AgZnPS4 in I-4 / DFT (PBEsol) / Debye temperature derived from elastic moduli: 262.6 K
Ni3Cu7 in C2/m / DFT (PBEsol) / Debye temperature derived from elastic moduli: 403.6 K
Tl2SeI4 in I4/mmm / DFT (PBEsol) / Debye temperature derived from elastic moduli: 107.1 K
SnAu$_2$S$_2$Te in Cmc2$_1$ / PET-OMAD-S+D3(BJ) (machine-learned potential) (remark: doubtful: it relaxed to a cell whose proportions differ from the given one's by over 8%) / Debye temperature derived from elastic moduli: 126.2 K
InNbTi$_2$ in P4/mmm / DFT (PBEsol) / Debye temperature derived from elastic moduli: 353.8 K
Zn6Se5Te in P31m / DFT (PBEsol) / Debye temperature derived from elastic moduli: 260.3 K
PdCaAs$_2$ in Cmcm / DFT (PBEsol) / Debye temperature derived from elastic moduli: 238.8 K
V$_4$O$_2$HF$_7$ in P1 / r2SCAN meta-GGA / Debye temperature derived from elastic moduli: 497.3 K